Relaxed structures from a DFT study of a Ga vacancy near the interface of pseudomorphic Al0.25Ga0.75N on GaN(0001)

They can include metastable forms and reference structures, such as a clean host or a free molecule. Learned potentials proposed many of the starting structures, and made any amorphous part.

A periodic cell (Al20Ga139N160, charge -1, net moment 2 μB), relaxed in HSE06:
319
Lattice="12.7344 0 0 0 11.0283 0 0 0 25.7721" pbc="T T T"
N 3.183 1.838 0.664
N 6.366 1.84 0.71
N 9.549 1.838 0.665
N 12.733 1.84 0.708
N 1.589 4.594 0.708
N 4.776 4.594 0.709
N 7.956 4.594 0.711
N 11.143 4.594 0.709
N 3.183 7.354 0.708
N 6.367 7.352 0.666
N 9.549 7.354 0.71
N 12.733 7.352 0.663
N 1.593 10.108 0.707
N 4.773 10.108 0.708
N 7.96 10.108 0.709
N 11.139 10.108 0.708
Ga 1.595 0.922 1.331
Ga 4.769 0.922 1.333
Ga 7.962 0.921 1.334
Ga 11.136 0.922 1.332
Ga 3.182 3.67 1.333
Ga 6.366 3.676 1.347
Ga 9.549 3.67 1.334
Ga 12.733 3.676 1.346
Ga 1.586 6.436 1.331
Ga 4.779 6.436 1.334
Ga 7.953 6.436 1.336
Ga 11.146 6.436 1.333
Ga 3.182 9.19 1.344
Ga 6.366 9.184 1.333
Ga 9.549 9.19 1.346
Ga 12.733 9.184 1.331
N 1.592 0.919 3.286
N 4.772 0.919 3.288
N 7.959 0.918 3.289
N 11.138 0.919 3.288
N 3.182 3.674 3.288
N 6.366 3.675 3.298
N 9.548 3.673 3.29
N 12.732 3.676 3.296
N 1.588 6.434 3.285
N 4.776 6.433 3.289
N 7.955 6.432 3.292
N 11.142 6.433 3.288
N 3.182 9.188 3.293
N 6.367 9.186 3.288
N 9.547 9.188 3.296
N 12.732 9.186 3.285
Ga 3.182 1.837 3.93
Ga 6.366 1.836 3.929
Ga 9.548 1.837 3.932
Ga 12.732 1.836 3.927
Ga 1.591 4.597 3.927
Ga 4.774 4.595 3.93
Ga 7.958 4.594 3.933
Ga 11.139 4.595 3.929
Ga 3.182 7.349 3.929
Ga 9.549 7.35 3.932
Ga 6.365 7.351 3.936
Ga 12.733 7.35 3.932
Ga 1.589 10.107 3.925
Ga 4.775 10.107 3.926
Ga 7.956 10.108 3.931
Ga 11.141 10.107 3.926
N 3.183 1.836 5.882
N 6.367 1.837 5.882
N 9.546 1.837 5.883
N 12.731 1.836 5.88
N 1.59 4.598 5.878
N 4.775 4.594 5.883
N 7.957 4.592 5.888
N 11.138 4.594 5.882
N 3.182 7.348 5.879
N 6.365 7.349 5.888
N 9.548 7.349 5.885
N 12.732 7.348 5.881
N 1.589 10.105 5.874
N 4.777 10.106 5.875
N 7.956 10.107 5.885
N 11.138 10.105 5.875
Ga 1.589 0.91 6.516
Ga 4.777 0.913 6.516
Ga 7.956 0.916 6.528
Ga 11.137 0.912 6.515
Ga -0.001 3.679 6.517
Ga 3.18 3.679 6.518
Ga 6.364 3.673 6.529
Ga 9.55 3.674 6.529
Ga 1.59 6.435 6.53
Ga 4.771 6.432 6.53
Ga 7.957 6.43 6.529
Ga 11.142 6.432 6.529
Ga 3.182 9.188 6.524
Ga 6.364 9.188 6.528
Ga 9.549 9.188 6.527
Ga 12.731 9.188 6.523
N 1.588 0.91 8.467
N 4.776 0.911 8.464
N 7.955 0.914 8.48
N 11.135 0.91 8.462
N 0 3.68 8.467
N 3.178 3.679 8.466
N 6.362 3.67 8.485
N 9.55 3.67 8.482
N 1.59 6.436 8.48
N 4.772 6.429 8.48
N 7.957 6.426 8.481
N 11.14 6.429 8.479
N 3.191 9.187 8.461
N 6.366 9.186 8.479
N 9.546 9.185 8.481
N 12.722 9.187 8.458
Ga 0.007 1.825 9.072
Ga 3.169 1.825 9.073
Ga 6.36 1.828 9.124
Ga 9.552 1.829 9.12
Ga 1.591 4.599 9.119
Ga 4.767 4.593 9.125
Ga 7.957 4.589 9.124
Ga 11.143 4.593 9.123
Ga 6.363 7.347 9.119
Ga 9.55 7.346 9.121
Ga 3.181 7.361 9.133
Ga 12.732 7.362 9.13
Ga 4.768 10.103 9.121
Ga 7.955 10.104 9.124
Ga 11.147 10.103 9.12
Ga 1.587 10.094 9.165
N 3.393 1.964 10.985
N 12.517 1.961 10.985
N 1.586 9.998 11.021
N 6.37 1.826 11.08
N 9.542 1.828 11.072
N 1.592 4.606 11.076
N 4.778 4.597 11.08
N 7.959 4.588 11.079
N 11.129 4.597 11.078
N 3.2 7.335 11.081
N 6.371 7.346 11.071
N 9.542 7.343 11.076
N 12.713 7.336 11.075
N 4.782 10.099 11.074
N 7.954 10.102 11.079
N 11.136 10.098 11.072
Ga 4.786 0.879 11.747
Ga 7.959 0.909 11.721
Ga 11.12 0.878 11.744
Ga 0.01 3.718 11.738
Ga 6.363 3.666 11.709
Ga 9.55 3.664 11.719
Ga 4.777 6.438 11.722
Ga 7.955 6.427 11.718
Ga 11.14 6.437 11.721
Ga 1.588 6.46 11.712
Ga 0.039 9.217 11.707
Ga 3.139 9.221 11.696
Ga 6.361 9.18 11.718
Ga 9.552 9.182 11.706
Ga 3.168 3.714 11.754
N 4.749 0.937 13.689
N 7.988 0.937 13.681
N 11.106 0.935 13.685
N 9.549 3.64 13.68
N 3.186 3.655 13.692
N 6.367 3.675 13.657
N 12.73 3.689 13.665
N 7.928 6.449 13.68
N 1.561 6.453 13.678
N 4.809 6.452 13.683
N 11.167 6.451 13.683
N 3.185 9.19 13.653
N 6.367 9.156 13.68
N 9.549 9.191 13.656
N 12.73 9.155 13.677
N 1.627 0.964 13.837
Ga 1.592 10.165 14.243
Ga 0.036 1.825 14.276
Al 3.155 1.829 14.283
Ga 6.364 1.838 14.299
Al 9.554 1.836 14.284
Ga 1.588 4.6 14.304
Ga 4.778 4.599 14.3
Ga 7.957 4.593 14.294
Ga 11.142 4.596 14.299
Al 0.001 7.364 14.274
Ga 3.179 7.367 14.287
Al 6.366 7.355 14.281
Ga 9.551 7.356 14.294
Ga 4.76 10.106 14.295
Ga 7.96 10.108 14.293
Ga 11.152 10.106 14.293
N 9.547 1.841 16.18
N 3.214 1.859 16.203
N 6.37 7.356 16.178
N 12.732 7.352 16.176
N 6.374 1.876 16.257
N 12.712 1.89 16.271
N 1.561 4.582 16.261
N 4.812 4.586 16.258
N 7.929 4.58 16.253
N 11.168 4.584 16.257
N 3.186 7.387 16.252
N 9.549 7.391 16.253
N 1.622 10.078 16.257
N 4.747 10.094 16.257
N 7.99 10.094 16.253
N 11.11 10.094 16.255
Ga 1.6 0.927 16.792
Al 6.368 3.678 16.85
Ga 1.584 6.443 16.849
Ga 11.15 6.442 16.85
Ga 0.008 9.188 16.843
Al 3.176 9.194 16.842
Al 9.553 9.194 16.847
Ga 4.772 0.928 16.856
Ga 7.968 0.925 16.852
Ga 11.139 0.928 16.851
Ga 3.188 3.674 16.858
Ga 9.551 3.669 16.852
Al 12.73 3.678 16.852
Ga 4.782 6.443 16.85
Ga 7.952 6.44 16.851
Ga 6.366 9.187 16.851
N -0.001 3.685 18.749
N 6.368 3.678 18.745
N 3.187 9.191 18.744
N 9.549 9.192 18.743
N 1.625 0.942 18.792
N 4.748 0.938 18.819
N 7.992 0.94 18.814
N 11.106 0.938 18.816
N 3.185 3.648 18.82
N 9.55 3.641 18.814
N 1.559 6.457 18.812
N 4.809 6.456 18.813
N 7.926 6.453 18.812
N 11.174 6.455 18.813
N 6.369 9.154 18.813
N 12.731 9.154 18.812
Ga 0.006 1.845 19.395
Al 3.179 1.839 19.398
Ga 6.368 1.847 19.413
Al 9.552 1.839 19.411
Ga 1.585 4.597 19.411
Ga 4.782 4.595 19.412
Ga 7.953 4.593 19.411
Ga 11.149 4.595 19.411
Al 0 7.357 19.408
Ga 3.184 7.364 19.409
Al 6.367 7.355 19.41
Ga 9.551 7.363 19.41
Ga 1.598 10.115 19.393
Ga 4.769 10.107 19.409
Ga 7.966 10.107 19.41
Ga 11.137 10.107 19.407
N 3.183 1.84 21.297
N 9.55 1.84 21.304
N -0.001 7.353 21.302
N 6.368 7.354 21.302
N 0 1.877 21.365
N 6.368 1.878 21.374
N 1.559 4.579 21.373
N 4.809 4.579 21.374
N 7.926 4.578 21.372
N 11.173 4.579 21.373
N 3.184 7.391 21.372
N 9.55 7.391 21.372
N 1.624 10.093 21.364
N 4.744 10.091 21.372
N 7.991 10.092 21.372
N 11.109 10.092 21.371
Ga 1.598 0.925 21.963
Ga 4.766 0.925 21.966
Ga 7.966 0.925 21.971
Ga 11.137 0.925 21.966
Al -0.001 3.676 21.968
Ga 3.183 3.668 21.966
Al 6.367 3.678 21.973
Ga 9.55 3.669 21.971
Ga 1.584 6.439 21.969
Ga 4.782 6.44 21.97
Ga 7.951 6.439 21.971
Ga 11.15 6.439 21.97
Ga 0.001 9.185 21.965
Al 3.182 9.193 21.968
Ga 6.367 9.184 21.97
Al 9.551 9.192 21.972
N 1.625 0.94 23.925
N 4.74 0.94 23.927
N 7.993 0.939 23.93
N 11.107 0.94 23.927
N 3.183 3.637 23.927
N 9.55 3.637 23.93
N 6.367 3.677 23.868
N 12.733 3.677 23.864
N 1.557 6.454 23.928
N 4.809 6.454 23.929
N 7.924 6.454 23.929
N 11.176 6.454 23.929
N -0.001 9.152 23.926
N 3.182 9.191 23.864
N 6.367 9.151 23.929
N 9.55 9.191 23.866
Ga 0 1.843 24.526
Al 3.182 1.839 24.535
Ga 6.366 1.843 24.528
Al 9.55 1.838 24.538
Ga 1.587 4.593 24.526
Ga 4.778 4.593 24.528
Ga 7.954 4.593 24.53
Ga 11.146 4.593 24.528
Al -0.001 7.353 24.536
Ga 3.183 7.358 24.527
Al 6.367 7.353 24.539
Ga 9.55 7.358 24.529
Ga 1.595 10.108 24.525
Ga 4.77 10.108 24.526
Ga 7.963 10.107 24.529
Ga 11.138 10.108 24.526

A periodic cell (Al20Ga139N160, charge -2, net moment 1 μB), relaxed in HSE06:
319
Lattice="12.7344 0 0 0 11.0283 0 0 0 25.7721" pbc="T T T"
N 3.183 1.839 0.659
N 6.367 1.841 0.706
N 9.55 1.839 0.663
N 12.733 1.841 0.704
N 1.589 4.594 0.704
N 4.777 4.595 0.705
N 7.956 4.595 0.709
N 11.143 4.594 0.707
N 3.183 7.355 0.704
N 6.367 7.352 0.663
N 9.549 7.354 0.708
N 12.733 7.353 0.661
N 1.593 10.108 0.703
N 4.773 10.108 0.704
N 7.96 10.108 0.707
N 11.139 10.108 0.705
Ga 1.596 0.922 1.331
Ga 4.769 0.922 1.332
Ga 7.962 0.922 1.335
Ga 11.137 0.922 1.333
Ga -0.001 3.676 1.346
Ga 3.183 3.671 1.333
Ga 6.366 3.676 1.348
Ga 9.55 3.671 1.336
Ga 1.586 6.437 1.331
Ga 4.779 6.436 1.335
Ga 7.953 6.436 1.338
Ga 11.146 6.436 1.335
Ga -0.001 9.185 1.332
Ga 3.182 9.191 1.345
Ga 6.366 9.185 1.335
Ga 9.549 9.19 1.348
N 1.593 0.92 3.281
N 4.773 0.92 3.283
N 7.96 0.919 3.287
N 11.139 0.92 3.286
N 3.183 3.675 3.283
N 6.367 3.676 3.295
N 9.549 3.674 3.288
N 12.733 3.677 3.293
N 1.589 6.435 3.282
N 4.777 6.434 3.286
N 7.956 6.433 3.291
N 11.142 6.434 3.287
N 3.183 9.19 3.29
N 6.367 9.187 3.286
N 9.548 9.189 3.295
N 12.733 9.187 3.283
Ga 0.001 1.837 3.932
Ga 3.183 1.838 3.934
Ga 6.365 1.837 3.934
Ga 9.549 1.838 3.937
Ga 1.593 4.598 3.931
Ga 4.774 4.596 3.935
Ga 7.958 4.594 3.938
Ga 11.14 4.596 3.934
Ga 0 7.352 3.936
Ga 3.182 7.351 3.933
Ga 6.365 7.352 3.94
Ga 9.55 7.351 3.937
Ga 1.59 10.11 3.93
Ga 4.775 10.11 3.93
Ga 7.956 10.109 3.936
Ga 11.142 10.108 3.93
N 0 1.837 5.878
N 3.184 1.839 5.874
N 6.368 1.838 5.88
N 9.548 1.838 5.884
N 1.591 4.599 5.874
N 4.776 4.596 5.88
N 7.958 4.593 5.888
N 11.139 4.595 5.882
N -0.001 7.35 5.88
N 3.183 7.35 5.878
N 6.366 7.351 5.887
N 9.549 7.35 5.886
N 1.591 10.107 5.872
N 4.777 10.108 5.872
N 7.957 10.109 5.884
N 11.139 10.107 5.874
Ga 1.598 0.914 6.533
Ga 4.773 0.917 6.532
Ga 7.954 0.919 6.536
Ga 11.141 0.915 6.523
Ga 0.003 3.679 6.524
Ga 3.182 3.676 6.532
Ga 6.362 3.673 6.539
Ga 9.55 3.675 6.535
Ga 1.592 6.435 6.537
Ga 4.771 6.432 6.538
Ga 7.956 6.431 6.535
Ga 11.144 6.433 6.535
Ga 0 9.191 6.53
Ga 3.183 9.191 6.532
Ga 6.362 9.192 6.535
Ga 9.55 9.19 6.533
N 1.598 0.915 8.465
N 4.779 0.911 8.46
N 7.958 0.918 8.482
N 11.14 0.912 8.465
N 0.003 3.681 8.468
N 3.178 3.687 8.46
N 6.363 3.672 8.486
N 9.552 3.672 8.484
N 1.591 6.441 8.481
N 4.774 6.433 8.481
N 7.957 6.428 8.483
N 11.141 6.429 8.481
N 3.191 9.191 8.461
N 6.368 9.188 8.48
N 9.547 9.186 8.483
N 12.722 9.188 8.459
Ga 0.025 1.823 9.08
Ga 6.351 1.828 9.141
Ga 9.555 1.829 9.126
Ga 1.6 4.598 9.127
Ga 4.761 4.591 9.142
Ga 7.955 4.588 9.131
Ga 11.149 4.59 9.129
Ga 9.551 7.346 9.126
Ga 0.002 7.364 9.136
Ga 3.183 7.367 9.14
Ga 6.362 7.351 9.127
Ga 4.766 10.115 9.129
Ga 7.954 10.108 9.129
Ga 11.15 10.104 9.124
Ga 3.183 1.839 9.175
Ga 1.59 10.11 9.176
N 3.307 1.929 11.019
N 12.514 1.96 10.986
N 1.569 9.962 11.022
N 6.392 1.824 11.086
N 9.552 1.826 11.077
N 1.602 4.611 11.078
N 4.794 4.628 11.087
N 7.965 4.59 11.083
N 11.134 4.59 11.082
N 3.205 7.341 11.086
N 9.544 7.341 11.08
N 12.709 7.321 11.079
N 6.378 7.362 11.076
N 4.78 10.111 11.076
N 7.959 10.104 11.082
N 11.134 10.093 11.076
Ga 4.711 0.937 11.707
Ga 7.957 0.914 11.721
Ga 11.127 0.874 11.746
Ga 3.188 3.638 11.711
Ga 0.03 3.713 11.732
Ga 6.354 3.663 11.699
Ga 9.553 3.661 11.718
Ga 4.782 6.442 11.721
Ga 7.951 6.429 11.717
Ga 11.14 6.427 11.722
Ga 1.598 6.452 11.71
Ga 0.034 9.199 11.709
Ga 3.138 9.234 11.693
Ga 6.353 9.199 11.717
Ga 9.549 9.18 11.707
N 4.747 0.938 13.686
N 7.99 0.935 13.686
N 11.102 0.931 13.689
N 9.549 3.638 13.684
N 3.188 3.654 13.688
N 6.367 3.675 13.657
N 12.731 3.685 13.666
N 7.927 6.449 13.683
N 11.165 6.446 13.687
N 1.56 6.452 13.682
N 4.81 6.456 13.689
N 12.723 9.145 13.683
N 3.183 9.189 13.657
N 6.366 9.158 13.684
N 9.547 9.188 13.66
N 1.611 0.948 13.913
Ga 1.587 10.151 14.248
Ga 0.028 1.824 14.281
Al 3.151 1.827 14.262
Ga 6.354 1.834 14.284
Al 9.55 1.833 14.283
Ga 1.599 4.592 14.29
Ga 4.771 4.595 14.286
Ga 7.953 4.59 14.288
Ga 11.145 4.591 14.295
Al 0.001 7.356 14.273
Ga 3.181 7.367 14.282
Al 6.364 7.357 14.278
Ga 9.55 7.353 14.292
Ga 4.757 10.117 14.282
Ga 7.957 10.108 14.29
Ga 11.151 10.103 14.293
N 9.546 1.839 16.183
N 3.218 1.861 16.203
N 12.729 7.347 16.179
N 6.371 7.356 16.18
N 6.375 1.875 16.255
N 12.701 1.893 16.283
N 1.56 4.58 16.26
N 4.813 4.586 16.256
N 7.929 4.58 16.254
N 11.166 4.583 16.259
N 3.186 7.384 16.255
N 9.548 7.39 16.256
N 1.62 10.062 16.271
N 4.746 10.093 16.256
N 7.989 10.093 16.256
N 11.109 10.091 16.259
Ga 1.6 0.924 16.758
Ga 4.77 0.928 16.846
Ga 7.964 0.925 16.846
Ga 3.189 3.672 16.848
Al 6.366 3.676 16.841
Ga 9.55 3.668 16.847
Ga 1.585 6.439 16.842
Ga 4.782 6.44 16.843
Ga 7.951 6.438 16.846
Ga 11.148 6.439 16.847
Ga 0.006 9.182 16.843
Al 3.178 9.19 16.84
Ga 6.363 9.187 16.844
Al 9.551 9.193 16.845
Ga 11.136 0.926 16.851
Al 12.73 3.678 16.85
N 6.368 3.677 18.743
N 3.189 9.189 18.746
N 9.548 9.19 18.745
N 1.624 0.941 18.783
N 4.749 0.937 18.817
N 7.991 0.939 18.814
N 11.104 0.936 18.82
N 3.184 3.648 18.818
N 9.549 3.639 18.814
N 12.733 3.686 18.752
N 1.558 6.456 18.812
N 4.81 6.454 18.812
N 7.926 6.452 18.813
N 11.172 6.454 18.814
N 6.369 9.153 18.812
N 12.728 9.151 18.816
Ga 0.008 1.842 19.385
Al 3.177 1.837 19.387
Ga 6.366 1.846 19.406
Al 9.55 1.838 19.409
Ga 1.586 4.596 19.405
Ga 4.782 4.594 19.405
Ga 7.952 4.592 19.406
Ga 11.148 4.593 19.408
Al -0.001 7.355 19.406
Ga 3.183 7.362 19.403
Al 6.367 7.354 19.405
Ga 9.55 7.361 19.406
Ga 1.598 10.117 19.382
Ga 4.769 10.107 19.404
Ga 7.964 10.107 19.406
Ga 11.136 10.106 19.405
N 3.183 1.839 21.291
N 9.549 1.84 21.303
N -0.001 7.352 21.302
N 6.367 7.354 21.301
N 0 1.877 21.362
N 6.368 1.878 21.372
N 1.559 4.579 21.372
N 4.809 4.578 21.371
N 7.926 4.578 21.371
N 11.172 4.578 21.373
N 3.183 7.39 21.37
N 9.549 7.391 21.371
N 1.623 10.092 21.36
N 4.744 10.091 21.371
N 7.991 10.092 21.371
N 11.108 10.091 21.372
Ga 1.598 0.924 21.956
Ga 4.765 0.925 21.961
Ga 7.965 0.924 21.968
Ga 11.137 0.925 21.961
Al -0.001 3.675 21.963
Ga 3.183 3.667 21.96
Al 6.366 3.678 21.969
Ga 9.549 3.669 21.968
Ga 1.584 6.438 21.966
Ga 4.782 6.439 21.966
Ga 7.951 6.439 21.967
Ga 11.149 6.439 21.967
Ga 0.002 9.185 21.96
Al 3.181 9.193 21.962
Ga 6.366 9.183 21.967
Al 9.55 9.192 21.97
N 1.625 0.94 23.921
N 4.74 0.94 23.923
N 7.992 0.939 23.927
N 11.107 0.94 23.924
N 3.183 3.637 23.923
N 9.549 3.637 23.928
N 6.367 3.677 23.865
N 12.733 3.676 23.861
N 1.556 6.454 23.926
N 4.809 6.454 23.926
N 7.923 6.454 23.927
N 11.175 6.454 23.927
N -0.001 9.152 23.923
N 3.182 9.191 23.86
N 6.366 9.151 23.927
N 9.549 9.19 23.865
Ga 0 1.843 24.523
Al 3.182 1.839 24.532
Ga 6.365 1.843 24.526
Al 9.55 1.839 24.536
Ga 1.587 4.593 24.523
Ga 4.778 4.593 24.525
Ga 7.954 4.594 24.529
Ga 11.146 4.593 24.526
Al -0.001 7.354 24.534
Ga 3.183 7.359 24.524
Al 6.366 7.353 24.537
Ga 9.55 7.358 24.528
Ga 1.595 10.108 24.522
Ga 4.769 10.108 24.524
Ga 7.962 10.107 24.528
Ga 11.138 10.108 24.524

A periodic cell (Al20Ga139N160, charge -3), relaxed in HSE06:
319
Lattice="12.7344 0 0 0 11.0283 0 0 0 25.7721" pbc="T T T"
N 3.182 1.839 0.655
N 6.366 1.841 0.704
N 9.549 1.839 0.659
N 12.733 1.841 0.699
N 1.588 4.594 0.7
N 4.776 4.595 0.703
N 7.955 4.595 0.706
N 11.142 4.595 0.703
N 3.183 7.355 0.702
N 6.366 7.352 0.662
N 9.549 7.354 0.706
N 12.732 7.353 0.657
N 1.592 10.109 0.699
N 4.772 10.109 0.702
N 7.959 10.109 0.705
N 11.139 10.109 0.702
Ga 1.595 0.922 1.332
Ga 4.768 0.923 1.334
Ga 7.962 0.923 1.337
Ga 11.137 0.923 1.334
Ga 3.182 3.671 1.334
Ga 9.549 3.671 1.337
Ga 12.733 3.676 1.347
Ga 1.585 6.437 1.333
Ga 4.778 6.436 1.337
Ga 7.952 6.436 1.34
Ga 11.146 6.436 1.337
Ga -0.001 9.185 1.333
Ga 3.181 9.191 1.346
Ga 6.365 9.185 1.337
Ga 9.549 9.191 1.349
Ga 6.365 3.677 1.35
N 1.591 0.921 3.277
N 4.772 0.921 3.281
N 7.958 0.92 3.285
N 11.138 0.921 3.281
N 3.182 3.675 3.281
N 6.365 3.676 3.294
N 9.548 3.674 3.286
N 12.731 3.677 3.289
N 1.588 6.436 3.28
N 4.775 6.435 3.285
N 7.955 6.433 3.29
N 11.141 6.435 3.285
N 3.181 9.19 3.289
N 6.366 9.187 3.285
N 9.547 9.189 3.293
N 12.732 9.188 3.28
Ga -0.001 1.837 3.937
Ga 3.18 1.838 3.94
Ga 6.364 1.837 3.94
Ga 9.549 1.838 3.942
Ga 1.59 4.598 3.936
Ga 4.772 4.595 3.94
Ga 7.957 4.594 3.944
Ga 11.14 4.595 3.94
Ga -0.001 7.353 3.941
Ga 3.18 7.352 3.938
Ga 6.364 7.352 3.945
Ga 9.549 7.351 3.942
Ga 1.589 10.112 3.936
Ga 4.773 10.11 3.935
Ga 7.956 10.11 3.941
Ga 11.142 10.11 3.935
N 3.181 1.839 5.874
N 6.365 1.838 5.88
N 9.546 1.839 5.882
N 12.732 1.839 5.872
N 1.589 4.6 5.873
N 4.774 4.596 5.881
N 7.956 4.593 5.889
N 11.137 4.596 5.88
N 3.181 7.35 5.878
N 6.364 7.351 5.888
N 9.548 7.351 5.886
N 12.732 7.351 5.88
N 1.589 10.11 5.872
N 4.775 10.108 5.872
N 7.956 10.11 5.884
N 11.138 10.108 5.872
Ga 4.768 0.918 6.54
Ga 7.955 0.921 6.545
Ga 11.144 0.918 6.539
Ga 0.001 3.675 6.54
Ga 3.177 3.675 6.541
Ga 6.36 3.673 6.546
Ga 9.552 3.674 6.546
Ga 1.589 6.434 6.545
Ga 4.768 6.431 6.545
Ga 7.956 6.431 6.543
Ga 11.144 6.432 6.545
Ga 3.179 9.193 6.539
Ga 6.361 9.193 6.541
Ga 9.551 9.192 6.54
Ga 12.733 9.193 6.539
Ga 1.588 0.919 6.552
N 1.588 0.919 8.467
N 4.776 0.91 8.463
N 7.954 0.919 8.483
N 11.134 0.91 8.461
N 0.002 3.687 8.465
N 3.174 3.687 8.464
N 6.36 3.671 8.49
N 9.55 3.672 8.487
N 1.589 6.444 8.484
N 4.772 6.431 8.484
N 7.956 6.427 8.486
N 11.139 6.432 8.483
N 3.191 9.191 8.464
N 6.367 9.187 8.482
N 9.543 9.187 8.484
N 12.72 9.191 8.461
Ga 6.347 1.826 9.149
Ga 9.563 1.827 9.144
Ga 1.59 4.595 9.136
Ga 4.755 4.586 9.15
Ga 7.956 4.585 9.138
Ga 11.154 4.586 9.148
Ga 6.36 7.35 9.132
Ga 9.552 7.349 9.134
Ga 0 7.369 9.144
Ga 3.178 7.368 9.148
Ga 4.763 10.115 9.134
Ga 7.954 10.111 9.133
Ga 11.15 10.115 9.132
Ga 0.011 1.831 9.187
Ga 3.164 1.832 9.187
Ga 1.587 10.126 9.187
N 3.33 1.929 11.022
N 12.578 1.928 11.024
N 1.585 9.932 11.024
N 6.388 1.82 11.092
N 9.52 1.824 11.084
N 1.591 4.61 11.082
N 4.79 4.622 11.092
N 7.957 4.592 11.088
N 11.115 4.623 11.09
N 3.207 7.328 11.091
N 12.704 7.329 11.084
N 6.375 7.359 11.08
N 9.536 7.356 11.085
N 4.783 10.105 11.081
N 7.953 10.104 11.085
N 11.132 10.104 11.078
Ga 4.717 0.934 11.709
Ga 7.957 0.917 11.722
Ga 11.185 0.934 11.704
Ga 0.006 3.636 11.692
Ga 3.168 3.631 11.707
Ga 6.35 3.658 11.698
Ga 9.56 3.657 11.707
Ga 1.587 6.443 11.707
Ga 4.781 6.434 11.722
Ga 7.953 6.43 11.716
Ga 11.134 6.434 11.721
Ga 0.031 9.215 11.703
Ga 3.145 9.218 11.694
Ga 6.355 9.196 11.718
Ga 9.555 9.198 11.706
N 4.752 0.935 13.692
N 7.987 0.933 13.693
N 11.099 0.933 13.685
N 9.546 3.639 13.684
N 3.186 3.652 13.691
N 6.367 3.674 13.662
N 12.727 3.688 13.661
N 7.927 6.45 13.687
N 1.559 6.453 13.685
N 4.812 6.453 13.693
N 11.162 6.452 13.693
N 12.723 9.146 13.685
N 3.189 9.182 13.662
N 6.367 9.156 13.689
N 9.546 9.19 13.664
N 1.623 0.939 13.995
Ga 0.023 1.825 14.246
Ga 1.589 10.138 14.247
Al 3.162 1.829 14.267
Ga 6.358 1.833 14.284
Al 9.556 1.832 14.271
Ga 1.588 4.587 14.277
Ga 4.769 4.592 14.282
Ga 7.956 4.588 14.282
Ga 11.148 4.589 14.281
Ga 3.18 7.361 14.279
Al 6.365 7.355 14.277
Ga 9.55 7.357 14.288
Al 12.733 7.358 14.268
Ga 4.758 10.116 14.282
Ga 7.958 10.109 14.288
Ga 11.152 10.116 14.278
N 9.545 1.84 16.181
N 3.233 1.869 16.212
N 12.729 7.346 16.18
N 6.372 7.357 16.183
N 6.378 1.875 16.26
N 12.697 1.897 16.279
N 1.561 4.58 16.259
N 4.816 4.587 16.259
N 7.929 4.58 16.255
N 11.165 4.585 16.258
N 3.189 7.381 16.258
N 9.547 7.391 16.259
N 1.622 10.049 16.279
N 4.747 10.092 16.262
N 7.989 10.092 16.26
N 11.109 10.091 16.258
Ga 1.599 0.925 16.708
Ga 4.775 0.928 16.847
Ga 7.968 0.926 16.841
Ga 11.139 0.928 16.839
Ga 3.189 3.676 16.845
Al 6.367 3.676 16.838
Ga 9.552 3.667 16.838
Al 12.729 3.677 16.839
Ga 1.584 6.437 16.835
Ga 4.784 6.439 16.84
Ga 7.952 6.438 16.842
Ga 11.148 6.438 16.839
Ga 0.004 9.182 16.838
Al 3.18 9.187 16.84
Ga 6.364 9.187 16.842
Al 9.553 9.195 16.839
N 6.368 3.677 18.744
N 12.733 3.688 18.748
N 3.192 9.187 18.748
N 9.548 9.19 18.744
N 1.626 0.941 18.771
N 4.752 0.936 18.822
N 7.992 0.939 18.815
N 11.104 0.936 18.817
N 3.185 3.65 18.82
N 9.55 3.639 18.812
N 1.559 6.457 18.812
N 4.811 6.454 18.814
N 7.926 6.452 18.813
N 11.172 6.454 18.813
N 6.37 9.153 18.814
N 12.727 9.151 18.817
Ga 0.012 1.84 19.369
Al 3.175 1.835 19.376
Ga 6.368 1.846 19.403
Al 9.553 1.838 19.403
Ga 1.585 4.596 19.399
Ga 4.782 4.594 19.402
Ga 7.953 4.591 19.401
Ga 11.149 4.593 19.4
Al 0 7.355 19.401
Ga 3.184 7.361 19.4
Al 6.368 7.354 19.403
Ga 9.551 7.361 19.401
Ga 1.598 10.121 19.369
Ga 4.77 10.106 19.402
Ga 7.966 10.107 19.401
Ga 11.137 10.107 19.399
N 3.183 1.839 21.286
N 9.549 1.841 21.301
N -0.001 7.352 21.299
N 6.368 7.353 21.3
N 0 1.877 21.355
N 6.369 1.878 21.372
N 1.559 4.579 21.37
N 4.81 4.578 21.371
N 7.926 4.578 21.37
N 11.172 4.578 21.37
N 3.184 7.389 21.37
N 9.55 7.391 21.37
N 1.624 10.093 21.355
N 4.745 10.091 21.371
N 7.991 10.092 21.37
N 11.108 10.091 21.37
Ga 1.598 0.924 21.949
Ga 4.765 0.926 21.956
Ga 7.966 0.925 21.964
Ga 11.139 0.926 21.955
Al -0.001 3.674 21.957
Ga 3.183 3.666 21.955
Al 6.367 3.678 21.967
Ga 9.55 3.669 21.964
Ga 1.584 6.438 21.962
Ga 4.782 6.439 21.963
Ga 7.952 6.439 21.964
Ga 11.149 6.439 21.963
Ga 0.003 9.185 21.954
Al 3.18 9.193 21.958
Ga 6.367 9.184 21.964
Al 9.551 9.192 21.966
N 1.625 0.94 23.916
N 4.74 0.94 23.92
N 7.992 0.939 23.925
N 11.107 0.94 23.919
N 3.183 3.637 23.919
N 9.549 3.638 23.925
N 6.367 3.677 23.863
N 12.732 3.676 23.857
N 1.556 6.454 23.924
N 4.809 6.454 23.925
N 7.923 6.454 23.925
N 11.175 6.454 23.924
N -0.001 9.152 23.919
N 3.182 9.191 23.857
N 6.367 9.151 23.925
N 9.549 9.19 23.863
Ga 0 1.843 24.52
Al 3.182 1.839 24.53
Ga 6.365 1.843 24.525
Al 9.551 1.839 24.534
Ga 1.586 4.592 24.521
Ga 4.778 4.593 24.524
Ga 7.954 4.594 24.528
Ga 11.147 4.593 24.524
Al -0.001 7.354 24.532
Ga 3.182 7.359 24.523
Al 6.366 7.353 24.537
Ga 9.55 7.358 24.527
Ga 1.595 10.109 24.52
Ga 4.769 10.108 24.522
Ga 7.962 10.107 24.527
Ga 11.138 10.108 24.521
